Computed values

ZrSnTe4 in Imma, (110) surface, 14.0 Å film by DFT-LDA → electron work function 5.47 eV
Ru2Ni3Al5 in Cmmm, (100) surface, 6.1 Å film by DFT (r2SCAN) → electron work function 4.84 eV
(0 0 1) Pd$_{2}$AuCu$_{2}$ surface in C2/m, no. 12, slab thickness = 8.6 Å by DFT (PBEsol) → electron work function 4.75 eV
(11-20) FeCoNi$_{2}$ surface in P-3m1, no. 164, slab thickness = 6.2 Å by DFT (PBEsol) → electron work function 4.49 eV